the Σ3 (22-1)/(001)[1-10] asymmetric tilt grain boundary in fluorite CoSi2 was studied in PBEsol (remark: not checked against measurements; may include another fault beside the boundary; a lower structure may exist), where its grain boundary energy equals 0.806 J/m². Within transition-state theory on r²SCAN+rVV10, HfCl4 adsorbed on hydroxylated α-cristobalite SiO2(101) (4.9 single silanols/nm²) (cell footprint 1.63 nm², gas pressure set to 10 Pa) (remark: not checked against measurements) is found to have a log10 of the fractional coverage of physisorbed or chemisorbed intact molecules in equilibrium with the gas at 250 °C, not counting reactions of -3.2. the surface step Ru(CH3)Cl3* + H* ⟶ RuCl3* + CH4* on RuAl(100) terminated by Al was studied in RPBE//rev-vdW-DF2, where its E_TS − E_IS, with the reactants adsorbed separately as the initial state equals 0.69 eV. Within r2SCAN, an O atom (bonded to 1 In, 1 Ga and 1 Zn; 3.41 Å from the defect) at interstitial H (charge -1; as a hydroxyl; nearest metals Zn at 2.4 Å, Zn at 2.5 Å, Ga at 2.5 Å, Zn at 2.9 Å and Zn at 3.1 Å) in a-InGaZnO4 (cooling rate 270 K/ps) (remark: such values missed their lab check; a learned potential made the glass; metals trap two of the electrons, and in HSE06 such forms are almost never as stable as charge +1) is found to have a ¹⁷O quadrupolar coupling constant C_Q of 4.52 MHz and an asymmetry η_Q of the quadrupole coupling tensor of 0.59. Within ωB97M-V//ωB97X-D3(BJ), the gas-phase dissociation CoCl2(C2H4)⁺ → CoCl(C2H4)⁺ + Cl (remark: not checked against measurements; a ground state's spin is unsure) is found to have a D(0 K) of 1.67 eV. Hf0.5Zr0.5O2:Sr (Pca2₁, 3.12% cation-site substitution, 1.56% of O sites vacant for charge balance) (cell and ions relaxed to zero stress, single Zr16Hf15SrO63 SQS cell, single-domain state, 1 along the long axis, 3 along P measured from the fluorite phase) was studied in r²SCAN+rVV10 (remark: not checked against measurements), where its elastic stiffness constant C11 equals 375 GPa, its elastic stiffness constant C22 equals 377 GPa, its elastic stiffness constant C33 equals 373 GPa, its elastic stiffness constant C23 equals 123 GPa, its elastic stiffness constant C13 equals 114 GPa and its elastic stiffness constant C12 equals 145 GPa. Within BEEF-vdW on rescaled rev-vdW-DF2 geometries, one Sb atom filling a single Co vacancy 3.0 Å beneath the Co/Si-terminated (100) facet of CoSi (remark: the same calculation in rev-vdW-DF2 missed its lab check on pure metals; run without spin, though it may be magnetic; metastable, as a structure with a displaced host atom lies over 1 eV lower; reference state: metastable, as a structure with a displaced host atom lies over 1 eV lower) is found to have a seg. energy (ref. like site at depth 4.3 Å, negative favors this site) of -0.93 eV. Within r²SCAN+rVV10, a free-standing (-101) film of 8 cation layers cut from monoclinic (P21/c) Hf0.5Zr0.5O2 (Hf and Zr in alternate planes, at -3% biaxial strain, bare) (remark: not checked against measurements) is found to have a mean cation Bader charge Q_B in cation layer 1 from the surface, averaged over the upper and lower faces of 2.60 e, a mean cation Bader charge Q_B in cation layer 2 from the surface, averaged over the upper and lower faces of 2.66 e, a mean cation Bader charge Q_B in cation layer 3 from the surface, averaged over the upper and lower faces of 2.65 e and a mean cation Bader charge Q_B in cation layer 4 from the surface, averaged over the upper and lower faces of 2.66 e. Within optB88-vdW//rev-vdW-DF2, the reaction cyclo[CH(SiI)CHCHCHCH]* → (Cp)* + SiI* on Ni/Si-terminated NiSi(111) (remark: the same calculation in rev-vdW-DF2 missed its lab check; the barrier may be too low, as DFT didn't follow the whole path) is found to have an intrinsic activation energy of the surface step, from the adsorbed reactant of 0.50 eV. Within r²SCAN+rVV10, the band of the N-H stretch of weakly hydrogen-bonded NH bonded to two Si (one mode per cell) at the reacting site before the step N-H* + Hf(NEtMe)4 → N-Hf(NEtMe)3* + HNEtMe on β-Si3N4(0001) with 6.0 NH2/nm² and 6.0 NH/nm² (1.5 nm² surface cell) (remark: not checked against measurements) is found to have an integrated IR absorption intensity per cell, polarised along the surface normal of 11 km/mol. Within r2SCAN, interstitial H in amorphous Ga-Zn oxide (Ga:Zn = 1:1) (charge -1, as a hydroxyl whose O is bonded to Ga at 2.02 Å, Zn at 2.11 Å, Zn at 2.12 Å, with the next O 1.73 Å from H) (remark: a learned potential made the glass; this method's wavenumbers just missed their lab check) is found to have a harmonic O–H stretch wavenumber of 3328 1/cm, a d_O-H of 0.983 Å and a Bader atomic charge of H of 0.59 e. the surface dissociation step CHCCHC(ad) → 2 CHC(ad) on copper(111) was studied in rev-vdW-DF2 (remark: this method missed its lab check), where its intrinsic activation energy of the surface step, from the adsorbed reactant equals 1.03 eV. Within r²SCAN+rVV10, Hf0.5Zr0.5O2:Y (Pca2₁, 12.5% cation-site substitution, 3.12% of O sites vacant for charge balance) ((001)-oriented film at -2% biaxial strain, single Hf14Zr14Y4O62 special quasirandom structure) is found to have a mean Bader charge on Y atoms of 2.24 e, a mean Bader charge on Hf atoms of 2.72 e, a mean Bader charge on Zr atoms of 2.68 e and a mean Bader charge on O atoms of -1.36 e. the reaction Ir(EtCp)(cod)(g) + Al(C2H5)3(g) → IrAl(s) + cyclo[C(CCH2)CHCHCHCH](g) + 7 C2H4(g) + H2(g) (cod: 1,5-cyclooctadiene) was studied in RPBE//rev-vdW-DF2 (remark: this method missed its lab check, putting depositions too far uphill), where its ΔE_el for the reaction equals 3.34 eV, its reaction Gibbs energy at 200 °C with all gaseous species at partial pressures of 1 bar equals -2.69 eV, its reaction Gibbs energy at 300 °C with all gaseous species at partial pressures of 1 bar equals -3.80 eV and its reaction Gibbs energy at 400 °C with all gaseous species at partial pressures of 1 bar equals -4.90 eV. gadolinium-doped tetragonal Hf0.5Zr0.5O2 (space group P42/nmc) with Gd on 6.25% of its cation sites and compensating vacancies on 1.56% of its O sites (film constrained in plane to the (001) net of the polar phase, biaxially strained by -2%, own lowest-energy orientation, alloy modeled by one Hf15Zr15Gd2O63 SQS) was studied in r²SCAN+rVV10, where its average transverse effective charge Z*_T of Gd equals 4.05 e, its average transverse effective charge Z*_T of Hf equals 5.24 e, its average transverse effective charge Z*_T of Zr equals 5.40 e and its average transverse effective charge Z*_T of O equals -2.66 e. Within HSE06 ΔSCF on r²SCAN+rVV10 geometries, a surface Hf atom (bonded to 6 O, and to C of the adsorbate; 1.6 Å below the adsorbate-free surface's top heavy atom) beside intact adsorbed RuCp2 on hydroxylated monoclinic HfO2(-111), with 2.3 terminal OH and 2.3 bridging OH per nm² (coverage 0.76 per nm²) (remark: its lab check passed, but had no case like this; its calibration, in a metal, may not carry over; less sure, as electrons probably drifted into a level that the hole pulls down; less sure for a transition metal in a compound) is found to have a Hf 4f7/2 BE (vs. E_vac of the adsorbate-free surface, one-point calibration to experiment) of 21.59 eV. Within r2SCAN, an O atom (neighbours Ga at 1.88 Å (which has 4 O), In at 2.11 Å (5 O), In at 2.14 Å (5 O); 2.93 Å from the defect) at an O vacancy (charge +1; the missing O was bonded to 4 In; nearest metals In at 2.2 Å, In at 2.3 Å, In at 2.3 Å, Ga at 3.3 Å and Ga at 3.6 Å) in amorphous In-Ga-O with In:Ga = 1:2 (remark: a learned potential made the glass; it may ionize in a larger cell; this form is never the stable one in HSE06) is found to have a site-projected s spin magnetisation (PAW sphere) of 0.010 electrons and an on-site p spin magnetisation within the PAW radius of 0.062 electrons. Within harmonic transition-state theory on RPBE//rev-vdW-DF2, the reaction C2H2* → 2 CH* on Si-terminated Mo3Si(110) is found to have a decadic logarithm of the forward rate coefficient in s⁻¹ at 200 °C of 3.1, a decadic logarithm of the forward rate coefficient in s⁻¹ at 300 °C of 4.9, a decadic logarithm of the forward rate coefficient in s⁻¹ at 400 °C of 6.2, a log10(k_rev/s⁻¹) at 300 °C, per site at unit coverages of 7.8 and a common logarithm of the reaction probability per molecule striking the surface from the gas at 300 °C of 0.0. the reaction SiI3N(C(CH3)(NCH3))(CH3)* → SiI2N(C(CH3)(NCH3))(CH3)* + I* on Ni-terminated δ-Ni2Si(100) (axes b < a < c) was studied in RPBE//rev-vdW-DF2 (remark: a lower, chelated state may have been missed), where its intrinsic activation energy of the surface step, from the adsorbed reactant equals 0.24 eV. Within RPBE//rev-vdW-DF2, HCOOH(ads) → COOH(ads) + H(ads) on Mo(110) at a PhEt precoverage of 1.7 nm⁻² (1.75 nm² cell, PhEt: ethylbenzene) (remark: the barrier may be too high, as the path starts above the reactants' lowest state; the search may have missed a lower arrangement of the layer) is found to have an intrinsic activation energy of the surface step, from the adsorbed reactant of 0.19 eV and a reverse barrier referenced to the products adsorbed separately of 0.86 eV. the gas-phase dissociation NHMe → CH2=NH + H (parent molecule: methylaminyl radical) was studied in B2GP-PLYP-D3(BJ)//ωB97X-D3(BJ) (remark: not checked against measurements), where its bond dissociation energy at 0 K equals 1.29 eV. Within PBE0-D3(BJ)//ωB97X-D3(BJ), the TaF3⁻ + Cl dissociation channel of electron attachment to an isolated TaF3Cl molecule (remark: not checked against measurements) is found to have a thermodynamic threshold energy at 0 K of 3.50 eV. Al–Cl bond cleavage in Al(N(CH3)2)3Cl* to give Al(N(CH3)2)3* and Cl* on the Al-terminated (110) surface of Al3Ta was studied in harmonic transition-state theory on r²SCAN+rVV10//rev-vdW-DF2 (remark: the same calculation in rev-vdW-DF2 missed its lab check on barriers), where its decadic logarithm of the forward rate coefficient in s⁻¹ at 200 °C equals 5.8, its decadic logarithm of the forward rate coefficient in s⁻¹ at 300 °C equals 7.2, its decadic logarithm of the forward rate coefficient in s⁻¹ at 400 °C equals 8.2 and its log10(k_rev/s⁻¹) at 300 °C, per site at unit coverages equals 3.1. Within ωB97M-V//ωB97X-D3(BJ), the gas-phase reaction VO2(OH)⁻ → VO(OH)⁻ + O (remark: not checked against measurements; unsure, as CCSD(T) disagrees) is found to have a D(0 K) of 6.65 eV.